Simulation summary

| compound | space group | case | method | remark | result |
|---|---|---|---|---|---|
| interstitial Se inside the layer in free-standing monolayer WSSe (Janus 2H) | - | - | HSE06 | the same atoms are lower as another defect; may be a broken-symmetry spin state; such sites, shapes and spins missed their lab check | total spin magnetization for charge state -1 1 Bohr magnetons; total spin magnetization for charge state -2 0.0 Bohr magnetons |
| peracetic acid oxidation of the Ge-H bond of the germanium model cluster GeH2(GeH3)-H in water | - | one-step oxidation, [etchant] = 1 M, 3 extra explicit H2O | ωB97M-V/SMD//B3LYP-D4 | this method missed its lab check | Gibbs free energy of association of the separated reactants into the reactant complex at 25 °C 22.4 kJ/mol; ΔG of the product complex vs. separated reactants (25 °C) -339.5 kJ/mol |
| coherently strained In0.5Ga0.5As on InP(001) | - | In atom (bonded to 4 As at 2.62 Å; 8.1 Å into the In0.5Ga0.5As from the interface) in a stack | HSE06 | one small model of the interface; the alloy is an ordered stand-in | IAO atomic charge of indium in the electronic ground state 0.24 e |
| Cu | - | O interstitial migration, path: the lowest for long-range travel | RPBE | - | migration barrier 0.48 eV |
| antipolar orthorhombic (Pbca) ZrO2 with Y on 12.5% of the cation sites and compensating vacancies on 3.12% of the O sites, with the dopants filling adjacent cation planes in turn, normal to the polar phase's a axis | - | stress-free, Zr28Y4O62 cell | LDA | not checked against measurements; the polar phase is strongly distorted | ΔE vs. Pca2_1 0.7 meV per formula unit |
| a-InGaZnO4 (cooling rate 3 K/ps) | - | O atom (bonded to 1 In, 1 Ga and 2 Zn; 2.86 Å from the defect) at interstitial H (charge -1; as H on metal; nearest metals Ga at 1.6 Å, Zn at 2.0 Å, Zn at 2.4 Å, Ga at 3.1 Å and Zn at 3.1 Å) | r2SCAN | not checked against measurements; a learned potential made the glass; usually not the lowest form at this charge; without the cell's charged background, about 0.2 eV higher per unit of positive charge; with the core hole its sign may differ | initial-state O 1s core-level shift (CLS) from the mean O binding energy in the defect-free film 0.18 eV; initial-state ΔBE(O 1s) vs. the same atom without the defect -0.08 eV |
| pristine Ru(0001) | - | methoxo(methyl)bis(methylcyclopentadienyl)hafnium adsorbed on a full inhibitor layer of butanethiol (bound by BuSH → C4H9S* + ½ H2; 5.7 per nm²), cell footprint 1.57 nm², gas pressure set to 10 Pa | transition-state theory on rev-vdW-DF2//r2SCAN+rVV10 | not checked against measurements; with estimated vibrations | common logarithm of the fraction of sites occupied by the intact molecule at equilibrium at 250 °C, disregarding reactions -10.6 |
| Si–O bond cleavage in the borosilicate glass cluster model Si(OH)3–OB(OH)3⁻ by aqueous HF2⁻ | - | associative pathway, 3 additional explicit waters, etchant concentration 1 mol/L | LC-ωPBE-D3(BJ)/SMD//B3LYP-D4 | this method missed its lab check; continuum solvation is poor at so high a charge | maximum Gibbs energy rise from the reactants or any minimum to a later transition state at 25 °C 63.9 kJ/mol; log10(k_Eyring/s⁻¹) per bond at 25 °C with 1 mol/L etchant 1.6 |
| bare Ir(111) | - | C atom (bonded to 2 H, O and C) of intact adsorbed EtOH, coverage 0.98 per nm² | r2SCAN on r2SCAN+rVV10 geometries | - | initial-state Bader charge of C (no core hole) 0.41 e; final-state Bader charge of C, including the core-hole charge -0.61 e; ΔN_Bader of the adsorbate (core-hole state minus ground state, overestimates charge transfer) 0.38 |
| Ca-doped tetragonal (P42/nmc) ZrO2 with Ca on 3.12% of cation sites and compensating vacancies on 1.56% of O sites | - | εxx = εyy = -2% referred to the polar phase's (001) plane, this phase's own lowest-energy orientation, one SQS realization, Zr31CaO63 | r2SCAN | not checked against measurements | mean high-frequency relative permittivity 5.03 |
| substitutional F on the O site in amorphous In-Ga-O (In:Ga = 1:2) | - | site: O, original coordination: 2 Ga (1.81, 1.86 Å) + 1 In (2.06 Å), Fermi level: CBM, reference states: ½F2 and ½O2 | r2SCAN | a learned potential made the glass; not checked against measurements; one site in one model | defect formation energy, q = +1 -0.43 eV |
| bare W(110) surface | - | C atom (bonded to 2 C and S, and to W of the surface) of intact adsorbed PhSH, surface concentration Γ = 0.88 nm⁻² | r2SCAN ΔSCF on r2SCAN+rVV10 geometries | its lab check passed, but had no case like this; at best metastable, as a reacted form is lower | C 1s BE (vs. EF, one-point calibration to experiment) 284.69 eV |
| amorphous SiO2 between TiN(001) electrodes with 1.7 more O per nm² | - | interstitial H (2.0 Å into the amorphous SiO2 from the electrode's outer plane; nearest its centre are H at 0.0 Å, Si at 1.6 Å and Ti at 2.1 Å) in a stack | PBEsol on r2SCAN geometries | atoms' shifts narrowly missed their lab check; one small model of the interface | defect-induced initial-state O 1s core-level shift for one atom 3.4 Å from the defect center -0.73 eV; defect-induced initial-state Ti 2p core-level shift for one atom 3.4 Å from the defect center -0.26 eV; defect-induced initial-state Ti 2p core-level shift for one atom 3.8 Å from the defect center 0.01 eV; defect-induced initial-state Si 2p core-level shift for one atom 3.9 Å from the defect center -0.36 eV |
| NbNiP2 | Pnma, No. 62 | r2SCAN-optimized geometry with lattice parameters b < a < c | LAK | - | average Fermi velocity 3.99 ×10⁵ m/s |
| reaction between adsorbed H2O and one oxygen adatom giving 2 surface-bound OH species on the aluminum-terminated (110) face of Al3Ta | - | - | rev-vdW-DF2 | - | O-H bond length in the transition state (breaking bond) 1.32 Å; forming H-O bond distance at the TS 1.18 Å; ν‡ (magnitude of the imaginary frequency, fixed slab) 742 1/cm; Q_ads^TS (Bader, net) -1.76 e; ΔZPE‡ (forward) -0.12 eV |
| non-crystalline SiO2 with 1 mol of OH per 6 mol of Si (simulation cell Si36O75H6) | - | one CH4 molecule, min.-energy site, 1 cell, d(center–nearest atom) = 3.13 Å in pristine glass, min. contact d(H···O) = 2.43 Å | r2SCAN on r2SCAN+rVV10 geometries | not checked against measurements; the glass is a bond-switching model | E(host + dissolved gas) − E(host) − E(free gas) 0.00 eV |
| the gas-phase dissociative electron attachment e⁻ + AlH2(OH2) → AlH2⁻ + H2O | - | - | ωB97M-V//ωB97X-D3(BJ) | not checked against measurements | reaction threshold energy from thermochemistry at 0 K -0.52 eV |
| germanium (100) surface in the 2×1 reconstruction with one fluorine atom at each end of every dimer | - | etch step (*Ge)2(*GeF)GeF + HF(g) → (*Ge)2GeF2 + *GeHF (HF breaking the Ge-Ge dimer bond), supercell cross-section 1.28 nm² | HSE06-D3(BJ)//r2SCAN+rVV10 | its k-points omit Γ, so the gap may be too wide | calculated band gap of the thin slab before the reaction step, including surface states 1.74 eV; vacuum-referenced highest occupied eigenvalue of the slab prior to the step -7.59 eV; E_LUMO (slab, before reaction, vs. vacuum) -5.85 eV; calculated gap between the highest occupied and lowest unoccupied levels of the thin slab at the TS, including surface states 1.57 eV; calculated Eg of the thin slab with adsorbed products, surface states included 1.77 eV |
| sinoite (Si2N2O) | - | N antisite on the O site (N_O), charge +1, spin 1, about Cs symmetry, nucleus: N with 2 Si at 1.77 Å, part of the defect and with the most spin | DD-PBE0 on HSE06 geometries | HSE06, which gave the structure, may spread the hole too far | isotropic part of the nitrogen-14 hyperfine tensor 24.0 MHz; b(¹⁴N) in A∥ = a + 2b -20.2 MHz; e²Qq/h (¹⁴N) -4.19 MHz; Voronoi spin population of the atom 1.600 electrons |
| V_N near the Al0.25Ga0.75N/GaN(0001) interface, with the Al0.25Ga0.75N pseudomorphic | - | 1.6 Å inside GaN from its Ga-polar (0001) interface with Al0.25Ga0.75N (interface 1), bonded to 4 Ga | HSE06 | one site in one model; shallow levels aren't counted | charge state with minimum formation energy at the GaN VBM 3 e; lowest-energy charge state with the Fermi level at the GaN CBM -1 e |
| amorphous In-Ga-Zn oxide (In:Ga:Zn = 2:1:1) | - | Zn atom (bonded to 4 O; 3.53 Å from the defect) at an O vacancy holding one H (charge +1; as H on metal; the missing O was bonded to 1 In, 1 Ga and 1 Zn; nearest metals Ga at 1.8 Å, In at 2.3 Å, Zn at 2.6 Å, Ga at 3.3 Å and Zn at 3.5 Å) | r2SCAN | not checked against measurements; a learned potential made the glass; without the cell's charged background, about 0.2 eV higher per unit of positive charge; with the core hole its sign may differ | initial-state Zn 1s core-level shift (CLS) from the mean Zn binding energy in the defect-free film 0.00 eV; initial-state ΔBE(Zn 1s) vs. the same atom without the defect 0.11 eV |
| AlN(10-10), with one NH2 on each top Al and one H on each top N | - | C atom (in C9H24HfN3; bonded to 2 H, N and C; one of 3 alike) of the adsorbed product of the step N-H* + Hf(NEtMe)4 → N-Hf(NEtMe)3* + HNEtMe, coverage 1.08 per nm² | HSE06 ΔSCF on r2SCAN+rVV10 geometries | not checked against measurements; the product may have lower forms | ΔBE(C 1s) vs. gas-phase TEMAHf (reference C bonded to 2 H, N and C) -1.59 eV |
| CH3CH on the Si/Ti-terminated (0001) surface of Ti5Si3 | - | - | optB88-vdW//rev-vdW-DF2 | the same calculation in rev-vdW-DF2 missed its lab check; the program warned about an electronic state | formation energy (reference species: CH4(g), H2(g)) 0.45 eV |
| C | Fd-3m, No. 227 | ordered alloy formed by replacing 1 out of every 16 C atoms with N, R3m C15N cell, zero net charge, (111)[11-2] shear deformation with all other strains free to relax | HSE06 on r2SCAN geometries | the cell distorts with no load, and only one orientation of that was followed; on a coarse k-mesh that may miss the band edges | HOMO–LUMO gap at the maximum r2SCAN stress (zero if the dopant introduces carriers) 0.00 eV |